## CoCuGe2 in Pmn21
PET-OMat-S (machine-learned potential) results
bulk elastic modulus: 121 GPa

## ordered MgTe$_{0.75}$S$_{0.25}$ in Pm$\bar{3}$m
PET-OMAD-S (machine-learned potential) results
bulk elastic modulus: 59 GPa

## ordered Sn$_{0.125}$Si$_{0.875}$ in P$\bar{4}$3m
GFN1-xTB (tight binding) results
bulk elastic modulus: 85 GPa

## SiGe$_3$N$_4$O$_2$ in P1
SevenNet-0+D3(BJ) (machine-learned potential) results
bulk elastic modulus: 77 GPa

## La$_3$TeS$_2$ in I4/mmm
PET-OMAD-S (machine-learned potential) results
bulk elastic modulus: 59 GPa

## LiAgSe in P21
PET-OMat-S (machine-learned potential) results
bulk elastic modulus: 35 GPa

## Ge9Sn2Si in Cm
GFN1-xTB (tight binding) results
bulk elastic modulus: 69 GPa

## MgZnSn$_2$O$_6$ in R3
GGA-PBE results
bulk elastic modulus: 143 GPa

## ordered Si$_{0.125}$Ge$_{0.875}$ in P$\bar{4}$3m
GFN1-xTB (tight binding) results
bulk elastic modulus: 69 GPa

## Sn$_2$SiGeO$_8$ in Immm
GGA-PBE results
bulk elastic modulus: 203 GPa

## Ba in Im-3m
GGA-PBE results
bulk elastic modulus: 9 GPa
experiment: bulk modulus = 9.76 GPa (bcc, 293 K)

## In3GaSb4 in P-43m
r²SCAN results
bulk elastic modulus: 42 GPa

## Cd$_2$ZnHgTe$_4$ in Cm
GGA-PBEsol results
bulk elastic modulus: 43 GPa

## Ga$_6$AsP$_2$Sb$_3$ in P31m
MACE-MPA-0 (machine-learned potential) results
bulk elastic modulus: 58 GPa

## Ag$_4$Zn$_2$Si$_2$S$_7$O in P1
MACE-MPA-0+D3(BJ) (machine-learned potential) results
bulk elastic modulus: 55 GPa

## TaVP2 in Imm2
MACE-MPA-0 (machine-learned potential) results
bulk elastic modulus: 202 GPa